Calculated properties

Q: What does HSE give for C on Si's site next to interstitial K in α-quartz SiO2 [P3221] (charge 0, spin 1/2, about C1 symmetry, nucleus: K with 7 O at 2.35 to 2.80 Å and 1 C at 3.04 Å, part of the defect, 3.04 Å from the atom with the most spin) (remark: the isotropic part lacks core polarization)?
A: The isotropic hyperfine constant a_iso of potassium-39 is 3.41 MHz and the anisotropic ³⁹K hyperfine constant b (A∥ = a + 2b) is 0.24 MHz.

Task: estimate the CCSD(T)//ωB97X-D3(BJ) result for gaseous ZrCl3(NMe2) (name: trichloro(dimethylamido)zirconium) (remark: not checked against measurements; a structure keeps a stray imaginary mode).
Answer: IP_ad 8.69 eV

Q: What does r²SCAN give for vacancy-assisted Cr migration in IrAl [Pm-3m] (replacing iridium, with an iridium-site vacancy as its partner)?
A: The net Bader charge of the Cr atom in the transition state is 0.37 e, the Cr magnetic moment at the saddle point is 2.88 μ_B, the transition-state relaxation volume is 3.7 Å^3, the nearest chromium-aluminum distance at the transition state is 2.62 Å and the nearest chromium-iridium distance at the transition state is 2.90 Å.

Task: estimate the harmonic transition-state theory on r2SCAN+rVV10//rev-vdW-DF2 result for the reaction Ru(Me-amd)2* → Ru(CH3NC(CH3)NCH2)(Me-amd)* + H* on Al/Ru-terminated RuAl(110) (Me-amd: N,N'-dimethylacetamidinate) (remark: the same calculation in rev-vdW-DF2 missed its lab check on barriers; the slab's lower magnetic state isn't used).
Answer: log10 of the forward rate constant in s⁻¹ at 200 °C 8.3, log10 of the forward rate constant in s⁻¹ at 300 °C 9.1, log10 of the forward rate constant in s⁻¹ at 400 °C 9.6 and log10 of the reverse rate coefficient in s⁻¹ per surface site at 300 °C, for unit coverages of the reacting species 4.5